Q: What does r²SCAN+rVV10 give for the Ba$_3$NbP$_3$O(011) surface (Pnma) (terminated by BaP over BaP and NbO)?
A: The E$_{surf}$ is 0.79 J/m².

Task: estimate the r2SCAN result for the NaCl-type PrO(100) surface (terminated by PrO over PrO).
Answer: work function Φ 2.77 eV

Q: What does r²SCAN+rVV10 with HSE06 band edges give for ScAsS3 (Pnma)?
A: The Fermi-level limit for hole doping measured upward from the top of the valence band is 0.46 eV and the n-type doping limit (E$_{CBM}$ − E$_F$) is -0.07 eV.

Task: estimate the r2SCAN result for the (100) surface of CuAgZn2 (P4/mmm) (ending in CuAg over 2 Zn and, on the other side, ending in 2 Zn over CuAg).
Answer: average surface energy of the two slab faces 1.37 J/m² and mean surface stress (f$_{xx}$ + f$_{yy}$)/2 (tension positive) 0.9 N/m